First-principles data

Q: What does hybrid DFT (HSE06) give for Mg2Al3GaO8 (R-3m, rhombohedral)?
A: The shear modulus (VRH average) is 101.8 GPa, the isotropic Young's modulus in the Voigt–Reuss–Hill (VRH) scheme is 261.0 GPa, the MgAl2O4–MgGa2O4 mixing energy (Fd-3m endmembers as reference) is 5.796 meV/atom, the Poisson's ratio (Voigt–Reuss–Hill average) is 0.282, the polycrystalline longitudinal sound velocity is 9.131 km s⁻¹ and the aggregate shear-wave velocity VS is 5.033 km s⁻¹.

Task: estimate the PBEsol+D3(BJ) result for P_O (site 3 of 3) in Ba3La4O9 (R3, rhombohedral) (1 in every 18 substituted).
Answer: cell spin magnetic moment 1 Bohr magnetons and maximum spin magnetic moment on a single atom 0.714 Bohr magnetons

Q: What does r2SCAN+D3(BJ)-ATM give for the (11-20) Au3In3Sb surface (R-3, rhombohedral) (film thickness 8.3 Å)?
A: The calculated E_gap is 0.00 eV.

Q: What does r2SCAN+D3(BJ) give for a two-dimensional crystal of ZrSn3S7Se (Pm, monoclinic) (1-layer)?
A: The cleavage energy Ecl is 0.29 J/m^2.